compound, space group, case, theory, remark, result
(101̄0)-oriented MnNb surface, No. 166, 5.2 Å film, DFT-LDA, doubtful, density of states within about 0.2 eV of the Fermi level 1.264 states/eV per atom
Ga₅In₂P₇, No. 44, "point defect Hg_Ga (site 1 of 3), 10% Hg", DFT (PBEsol), doubtful, net spin moment of the cell 0.180 μB; largest spin moment on one atom 0.018 μB
MgCd3S4, Amm2, "neutral S vacancy (next to 4 Cd), 32-atom cell, from the pure elements", PET-OMAD-S (machine-learned potential), -, defect formation energy 2.60 eV
TaSiAs, No. 129, -, DFT (PBE), -, density of states within about 0.4 eV of the Fermi level 0.252 states/eV per atom